Crystal & Space group & Theory & Bulk modulus K [GPa] \\
\hline
Cu$_2$MgSiS$_4$ & I$\bar{4}$2m & r2SCAN+rVV10 & 84 \\
Tl$_2$Ni$_3$F$_8$ & R$\bar{3}$m & r2SCAN+U & 31 \\